We ran HSE06 (relaxed in HSE06) on interstitial oxygen in amorphous InGaZnO4 quenched at 3 K/ps (at a site where it rests at charge 0 as a peroxide ion, with O bonded to Zn at 1.97 Å, Ga at 2.11 Å, In at 2.29 Å, and O bonded to Zn at 2.08 Å, Zn at 2.14 Å) (remark: a learned potential made the glass; not checked against measurements, and a related check on crystals missed; one site in one model; includes a lasting rearrangement of the glass) and found that its effective correlation energy U is -0.42 eV.